compound	space group	system	method	remark	net spin moment of the cell [μB]	largest spin moment on one atom [μB]
monoclinic MgMn2Cl6	C2/m	neutral point defect V_{Cl} (next to 3 Mn), 36-atom simulation cell	BEEF-vdW	not the ground state	39	4.488
BaCu3O4	Cmmm	Y substituting for Ba, 1 in 4	r2SCAN	doubtful: the moment doesn't fit the electron count, so bands are partly filled on this k-mesh	3.995	0.557